Task: estimate the r2SCAN+U result for CoF2 (P-31m).
Answer: formation energy -2.33 eV/atom
Experiment gives CoF2 (P42/mnm) a formation enthalpy of -692 kJ/mol (single crystal, 298 K).

Q: What does DFT-r2SCAN give for FeGeRhSc (F-43m) (spin polarization neglected)?
A: The formation energy is -0.48 eV/atom.

Q: What does DFT-r2SCAN give for IrRh2Sn3Zr3 (P-62m)?
A: The formation energy is -0.81 eV/atom.

Task: estimate the r2SCAN+rVV10 result for CuIMnSe (Pmm2).
Answer: formation energy -0.49 eV/atom

Q: What does r2SCAN+rVV10 give for AsTlZn (P6_3/mmc)?
A: The formation energy is -0.13 eV/atom.

Q: What does DFT-PBE give for EuRbS2 (R-3m)?
A: The formation energy is -1.60 eV/atom.

Task: estimate the r2SCAN+rVV10 result for Cl3Li4NbS2 (P-6m2).
Answer: formation energy -1.86 eV/atom

Q: What does DFT-r2SCAN give for ordered CdCr2Se0.5S3.5 (R3m)?
A: The formation energy is -0.99 eV/atom.